{"formula": "fluorinated rutile SnO2(110), with 4.7 terminal F and 4.7 bridging F per nm²", "case": "recoil ejection of O from the surface, single trajectory, O bonded to 3 Sn atoms of the slab and 2.02 Å lower than the highest atom, given 9.171 eV of kinetic energy along the outward normal, 1.29 nm² supercell, T = 0 K", "xc": "r²SCAN molecular dynamics", "restoring force on O at 5.19 fs [eV/Å]": 2.85, "restoring force on O at 10.84 fs [eV/Å]": 6.16, "restoring force on O at 16.76 fs [eV/Å]": 7.03, "restoring force on O at 27.05 fs [eV/Å]": 1.68, "restoring force on O at 40.04 fs [eV/Å]": 0.54, "restoring force on O at 54.34 fs [eV/Å]": 0.05}